Computed values

Q: What does HSE give for an O vacancy with added N near the interface of monoclinic HfO2(001) on amorphous SiO2 (0.2 Å into the monoclinic HfO2 from interface 1) (remark: one site in one model; this method missed its lab check)?
A: The isotropic N-14 hyperfine coupling of the atom with the most spin (charge state +2) is 32.5 MHz.

Q: What does B2GP-PLYP-D3(BJ)//ωB97X-D3(BJ) give for the gas-phase dissociation GeOF → GeF + O (remark: not checked against measurements)?
A: The bond dissociation energy at 0 K is 3.82 eV.

Task: estimate the r2SCAN+rVV10 result for monoclinic (P21/c) ZrO2 with Nd on 12.5% of the cation sites and compensating vacancies on 3.12% of the O sites (stress-free, one quasi-random Zr28Nd4O62 cell).
Answer: mean Born effective charge of Nd 4.14 e, mean Born effective charge of Zr 5.24 e and mean Born effective charge of O -2.64 e

Task: estimate the r2SCAN+rVV10 on rescaled rev-vdW-DF2 geometries result for As in place of one Si atom in the top plane of the Si-terminated C49-TiSi2(021) surface (axes a < c < b) (remark: the same calculation in rev-vdW-DF2 missed its lab check on pure metals; the real surface would probably be partly covered by its own adatoms).
Answer: substitution energy (As taken from gaseous AsH3 minus 3/2 H2, Si returned to solid Si) -1.76 eV and segregation energy (from the like site 5.4 Å deep, negative if this site is favored) -1.36 eV

Q: What does r2SCAN ΔSCF on r2SCAN+rVV10 geometries give for a surface Ir atom (bonded to 9 Ir, and to F of the adsorbate; 1.2 Å below the adsorbate-free surface's top heavy atom) beside reacted CF2 (split into CF (on Ir and O) and F (on Ir)) on Ir(111) slab with a p(2×2) array of O adatoms in threefold fcc positions (¼ monolayer) (coverage 0.98 per nm²) (remark: its lab check passed, but had no case like this; other products may be lower)?
A: The core-level Ir 4f7/2 binding energy (from the Fermi level, calibrated to one measured line) is 60.79 eV, the core-level Ir 4f7/2 binding-energy shift (relative to the substrate's own line) is -0.02 eV, the initial-state part of the Ir 4f7/2 shift (relative to the substrate's own line) is -0.02 eV and the final-state (screening) part of the Ir 4f7/2 shift (relative to the substrate's own line) is 0.00 eV.

Task: estimate the r2SCAN+rVV10 result for single Al atom on suspended single-layer 1H-MoTe2 with one V_Te in the top face (at the transition state for passing through).
Answer: deformation energy of the sheet 2.59 eV

Task: estimate the ωB97M-V/SMD//B3LYP-D4 result for the aqueous Si(NH2)3-NHSi(CH3)3 + HF + H3O⁺ reaction (Si–N cleavage, SiCN cluster model) (3 further explicit waters, etchant at 1 mol/L, its parts already together, associative path) (remark: this method missed its lab check; the change with temperature is unreliable; probably overstates the barrier, as another protonated group would leave first; ωB97M-V's Si-N barriers are far below those from measured etch rates).
Answer: Gibbs energy barrier at 80 °C (largest rise from the reactants or any minimum reached first) 51.2 kJ/mol and log10 of the Eyring rate per bond in s⁻¹ (80 °C, 1 mol/L of preassociated etchant) 5.3

Task: estimate the HSE06-D3(BJ)//r2SCAN+rVV10 result for the reaction O-H* + Ru(tmm)(CO)3 → O-Ru(CO)3(tmm·H)* (Ru(tmm)(CO)3 = tricarbonyl(trimethylenemethane)ruthenium) at a full inhibitor layer of butylphosphonic acid (bound by BuPO3H2 + OH* → PC4H10O3* + H2O; 3.3 per nm²) on amorphous HfO2 with 6.7 OH per nm² (1.19 nm² cell) (remark: not checked against measurements; one patch of a glass that a learned potential made).
Answer: reaction energy (from the separated reactants to the adsorbed products) 0.71 eV

Task: estimate the r2SCAN+rVV10//rev-vdW-DF2 result for the reaction Rh(hfac)(CO)2(g) + 4 O3(g) + 1/2 H2(g) → Rh(s) + CF3CHO(g) + CF2O(g) + 2 CO2(g) + 2 CO(g) + 4 O2(g) + HF(g) (hfac: hexafluoroacetylacetonate) (remark: this method missed its lab check, putting depositions too far uphill).
Answer: electronic reaction energy -13.61 eV, reaction free energy with each gas at 1 bar (200 °C) -17.78 eV, reaction free energy with each gas at 1 bar (300 °C) -18.63 eV and reaction free energy with each gas at 1 bar (400 °C) -19.46 eV

Task: estimate the LAK on r2SCAN geometries result for an O atom (bonded to 4 In; 2.77 Å from the defect) at an O vacancy holding one H (charge -1; as H on metal; the missing O was bonded to 3 In; nearest metals Ga at 1.6 Å, In at 2.1 Å, In at 2.1 Å, In at 2.2 Å and In at 3.9 Å) in amorphous In-Ga-Zn-O (In:Ga:Zn = 10:1:1) (remark: such values missed their lab check; a learned potential made the glass; it may ionize in a larger cell; metals trap two of the electrons, and in HSE06 such forms are almost never as stable as charge +1).
Answer: quadrupole coupling C_Q of ¹⁷O 1.86 MHz

Task: estimate the r2SCAN + T-matrix and Boltzmann transport result for indium substituting for zinc in wurtzite ZnO (charge +1, no free-carrier scattering, 1e20 defects/cm³) (remark: this method missed its lab check on dopants that give free carriers; the defect's scattering is probably a little low).
Answer: mean phonon-defect scattering rate from the force-constant change alone (1.5 THz) 0.95 ns⁻¹, mean phonon-defect scattering rate from the force-constant change alone (2 THz) 4.1 ns⁻¹, mean phonon-defect scattering rate from the force-constant change alone (3 THz) 22 ns⁻¹ and mean phonon-defect scattering rate from the force-constant change alone (4 THz) 10 ns⁻¹

Task: estimate the r2SCAN+rVV10 result for the 180° domain boundary on (31-40) in wurtzite LiI (an IDB* with a kink every 3½ cells, whose step moves those kinks) (remark: not checked against measurements; small changes of the gap are unreliable).
Answer: calculated band gap (of a single domain, on the supercell's k-mesh) 5.04 eV, calculated band gap (with the walls, on the supercell's k-mesh) 5.01 eV, valence band edge relative to a single domain's 0.03 eV and conduction band edge relative to a single domain's 0.00 eV

Task: estimate the ωB97M-V/SMD//B3LYP-D4 with no outer waters result for [Fe(OH)2(H2O)4]⁺(aq) (distorted octahedral, sextet).
Answer: HOMO energy -10.536 eV, LUMO energy (may be a diffuse state) -0.673 eV, continuum solvation energy -397.8 kJ/mol and dipole moment (about the center of mass) 12.36 D

Task: estimate the r2SCAN on rescaled PBEsol geometries result for a free-standing 1.76 nm thick (100) film of Pt (Fm-3m) (9 atomic layers, 300 K, current along [011]) (remark: not checked against measurements).
Answer: ballistic conductance per width 36.6 G₀/nm, ballistic conductance per cross-sectional area 1.60 ×10¹⁵ S/m², ratio to the bulk's ballistic conductance per area 0.786 and ratio to the bulk's conductivity (at the same constant relaxation time) 0.564

Q: What does optB88-vdW//PBE0-D3(BJ) give for the gas-phase reaction Sc(Me-amd)Cp2 → Sc(Me-amd)Cp + Cp (Me-amd: N,N'-dimethylacetamidinate) (remark: not checked against measurements)?
A: The reaction enthalpy at 298 K is 392.5 kJ/mol.

Q: What does ωB97M-V//ωB97X-D3(BJ) give for the gas-phase dissociative ionization e⁻ + InMe(O2CH) → InMe⁺ + O2CH + 2 e⁻ (remark: not checked against measurements)?
A: The thermochemical threshold energy at 0 K is 10.44 eV.

Q: What does transition-state theory on optB88-vdW//r2SCAN+rVV10 give for MoO2Cl2 adsorbed on a full inhibitor layer of pinacolborane (bound by HBpin + H* → BC6H12O2* + H2; 2.8 per nm²), less one molecule per cell, on a-SiO2 (4.1 OH/nm²) (1.45 nm² cell) (remark: not checked against measurements; one patch of a glass that a learned potential made; the slab has a lower form; with estimated vibrations)?
A: The Arrhenius activation energy of molecular desorption (400 °C) is 0.63 eV, the log10 of the rate constant of molecular desorption in s⁻¹ (250 °C) is 10.3, the log10 of the rate constant of molecular desorption in s⁻¹ (400 °C) is 11.7 and the log10 of the rate constant of molecular desorption in s⁻¹ (550 °C) is 12.5.

Q: What does transition-state theory on rev-vdW-DF2//r2SCAN+rVV10 give for the etch step *W + *Cl → WCl(g) (the W is an adatom, and takes Cl from the terrace) on W(110) with 0.9 Cl/nm² on the terrace (1.13 nm² cell) (remark: not checked against measurements; a higher saddle may lie on the way; the products lie above the transition state)?
A: The log10 of the rate constant of crossing the barrier in s⁻¹ (25 °C) is 3.8, the log10 of the rate constant of crossing the barrier in s⁻¹ (250 °C) is 7.9 and the log10 of the rate constant of crossing the barrier in s⁻¹ (600 °C) is 10.0.

Q: What does DD-RSH-CAM give for aluminum in an interstitial position in 3R-MoS2 (remark: a lower state may be missing; a less sure level; this method missed its lab check on levels)?
A: The zero phonon line (electron capture at charge +2) is 0.92 eV, the relaxation energy (electron capture at charge +2) is 0.03 eV, the emission peak if radiative (electron capture at charge +2) is 0.90 eV and the emission width at 300 K (electron capture at charge +2) is 0.09 eV.

Task: estimate the harmonic transition-state theory on rev-vdW-DF2 result for the loss of one H atom from adsorbed CH3CH(CH3)NCHCHNC(CH3)CH3 to the Ni/Si-terminated NiSi(111) surface, leaving CH3CH(CH3)NCHCHNC(CH2)CH3* and H* (remark: this method missed its lab check on barriers; the surface itself rearranges).
Answer: log10 of the forward rate constant in s⁻¹ (200 °C) 5.0, log10 of the forward rate constant in s⁻¹ (300 °C) 6.4 and log10 of the forward rate constant in s⁻¹ (400 °C) 7.4

Q: What does PBEsol on r2SCAN+rVV10 geometries give for rutile TiO2 with 4 interstitial H and 1 Ti vacancy in 16 formula units (lowest arrangement found, stress-free, space group C2/m, the ideal rutile cell's axes a ≤ b) (remark: not checked against measurements)?
A: The mean Born effective charge of H along a is 0.76 e, the mean Born effective charge of H along b is 0.76 e and the mean Born effective charge of H along c is 0.78 e.

Task: estimate the TASK on r2SCAN geometries result for monoclinic β-Ga2O3 (C2/m) with 2.78% of the O atoms replaced by I (1.6×10²¹ cm⁻³) (periodic array of neutral dopants, site beside 3 Ga (1 of them tetrahedral), at the undoped r2SCAN lattice, no spin-orbit coupling) (remark: not checked against measurements; forms that distort the whole host were lower).
Answer: Fermi level above the conduction band edge (undoped host with as many electrons in jellium) 1.288 eV

Task: estimate the r2SCAN + dilute-defect thermodynamics result for LaSi2 (I4_1/amd, #141) (0.2 at.% excess Si) (remark: this method missed its lab check on diffusion in compounds).
Answer: effective activation energy at 300 °C of diffusion by the Si vacancy, formation plus migration (in the basal plane) 1.73 eV and effective activation energy at 300 °C of diffusion by the La antisite-vacancy pair, formation plus migration (in the basal plane) 8.72 eV

Q: What does LAK on r2SCAN geometries give for F-43m InP containing 3.1×10²⁰ cm⁻³ of Te_P defects (1.56% of P sites) (periodic array of neutral dopants, at the undoped r2SCAN+rVV10 lattice, no spin-orbit coupling) (remark: the same calculation in HSE06 missed its lab check)?
A: The calculated change in the band gap (undoped host with as many electrons in jellium) is -0.003 eV.

Q: What does LDA give for NaCl-type MgO with 1 Be substituted for Mg per 16 formula units ((111) film at +1% biaxial strain, space group Cm, pseudocubic axes a ≤ b ≤ c) (remark: the same calculation in r2SCAN+rVV10 missed its lab check; r2SCAN+rVV10 missed a lab check of how strain shifts anatase's soft mode)?
A: The soft-mode frequency along a is 380 cm-1, the soft-mode frequency along b is 380 cm-1, the soft-mode frequency along c is 380 cm-1, the soft-mode share of the ionic permittivity along a is 0.16, the soft-mode share of the ionic permittivity along b is 0.17 and the soft-mode share of the ionic permittivity along c is 0.17.

Task: estimate the r2SCAN-D4//ωB97X-D3(BJ) result for the gas-phase ion-pair formation e⁻ + InMe2(SiCl3) → InMe(SiCl3)⁺ + CH3⁻ + e⁻ (remark: not checked against measurements).
Answer: thermochemical threshold energy at 0 K 8.90 eV

Task: estimate the r²SCAN result for Pca21-phase HfO2 doped with 6.25% Al and 3.12% Ce (cation-site basis) and containing 1.56% compensating O vacancies (O-site basis) (stress-free, one quasi-random Hf29Al2CeO63 cell) (remark: not checked against measurements).
Answer: Hill bulk modulus 204 GPa and Hill shear modulus 100 GPa

Q: What does RPBE give for Fe (Im-3m) (ferromagnetic)?
A: The lattice constant a is 2.862 Å.
As measured, it has a = 2.93 Å (δ (bcc), high-temperature phase, X-ray diffraction).

Q: What does scalar-relativistic r2SCAN give for a two-atom system of uncharged Kr and Lu in free space (lowest electronic state found, the interaction energy over the bare nuclei's repulsion) (remark: not checked against measurements)?
A: The screening function (2.4 Å apart) is 9.01e-05, the screening function (2.6 Å apart) is 5.26e-05, the screening function (2.8 Å apart) is 3.12e-05, the screening function (3 Å apart) is 1.88e-05, the screening function (3.25 Å apart) is 9.8e-06 and the screening function (3.5 Å apart) is 4.66e-06.

Task: estimate the r2SCAN ΔSCF result for Se on Si's site in zinc-blende SiGe (F-43m) (an ordered alloy, charge +2, atom: Se with 4 Ge at 2.58 to 2.59 Å, part of the defect) (remark: such values missed their lab check, which had only other elements; one k-point can split like atoms by about 0.3 eV; less sure, as charge may have moved towards the hole).
Answer: core-level Se 3d binding-energy shift (relative to Se on Si's site at charge 0) 1.24 eV and final-state (screening) part of the Se 3d shift (relative to Se on Si's site at charge 0) 0.02 eV

Task: estimate the CCSD(T)//ωB97X-D3(BJ) result for the gas-phase ion-pair formation e⁻ + AlMe(OAc) → AlMe⁺ + OAc⁻ + e⁻ (remark: not checked against measurements).
Answer: thermochemical threshold energy at 0 K 8.83 eV

Task: estimate the GGA-PBEsol result for Pca2₁ Hf0.5Zr0.5O2 with 6.25% Al on cation sites, compensated by vacancies on 1.56% of O sites ((001) film at -2% biaxial strain, one quasi-random Hf15Zr15Al2O63 cell, single domain, axis 1 the long one and 3 along the polarization as counted from fluorite) (remark: not checked against measurements).
Answer: piezoelectric constant d33,f of a clamped film (along its normal) -1.15 pm/V